With DFT-PBE, we obtain for a (010)-oriented surface of orthorhombic Ta2VC3 (Immm) (t_film = 8.7 Å) (remark: doubtful) an electronic density of states near the Fermi level (within about 0.2 eV) of 0.356 states/eV per atom. With DFT-PBEsol, we obtain for a (110)-oriented surface of B2 MgPd (t_film = 4.5 Å) an electronic density of states near the Fermi level (within about 0.2 eV) of 0.330 states/eV per atom. With DFT-PBE, we obtain for the (100) surface of NbWSi4 (Cmmm) (9.1 Å film) an electronic density of states near the Fermi level (within about 0.2 eV) of 0.559 states/eV per atom. With DFT-PBE, we obtain for a (010)-oriented surface of orthorhombic Pd4Co2Si3 (Amm2) (t_film = 5.2 Å) an electronic density of states near the Fermi level (within about 0.2 eV) of 0.707 states/eV per atom, an electron spin polarization in an energy window around EF of -56.66 % and a highest spin moment of any atom of 0.923 μB. With DFT-r2SCAN, we obtain for a (110)-oriented surface of tetragonal TaVC2 (P4/mmm) (t_film = 8.6 Å) an electronic density of states near the Fermi level (within about 0.2 eV) of 0.546 states/eV per atom. With DFT-PBE, we obtain for a sheet of monoclinic TaNbS2Se2 (C2/m) (1-layer) an electronic density of states near the Fermi level (within about 0.2 eV) of 0.513 states/eV per atom. Calculations on a (010)-oriented surface of beta-zirconium monosilicide (Cmcm) (t_film = 9.9 Å) with DFT-PBEsol yield an electronic density of states near the Fermi level (within about 0.2 eV) of 0.916 states/eV per atom. Calculations on a (11-20)-oriented surface of trigonal NiCu2Al (P3m1) (t_film = 5.3 Å) with DFT-PBE yield an electronic density of states near the Fermi level (within about 0.2 eV) of 0.601 states/eV per atom. Calculations on PdTa2S4Se2 (Cm) with PBE+D3(BJ) yield an electronic density of states near the Fermi level (within about 0.2 eV) of 0.150 states/eV per atom. With DFT-PBE, we obtain for a (11-20)-oriented surface of L11 CoPt (t_film = 5.4 Å) an electronic density of states near the Fermi level (within about 0.2 eV) of 1.309 states/eV per atom, an electron spin polarization in an energy window around EF of -70.84 % and a highest spin moment of any atom of 2.049 μB. With DFT (LDA), we obtain for a (001) film of Pt (about 10 Å thick) an electronic density of states near the Fermi level (within about 0.2 eV) of 1.891 states/eV per atom. With PBE+D3, we obtain for the (100) surface of CaGa3Si (I4mm) (4.5 Å film) an electronic density of states near the Fermi level (within about 0.2 eV) of 0.577 states/eV per atom.